According to r2SCAN with semicore states, a Zn atom (bonded to 4 O at 1.87 to 2.13 Å) in amorphous InGaZnO4 (cooled at 270 K/ps) (defect-free, quenched sample 5) (remark: such values missed their lab check; a learned potential made the glass) has a ⁶⁷Zn quadrupolar coupling constant C_Q of 26.3 MHz.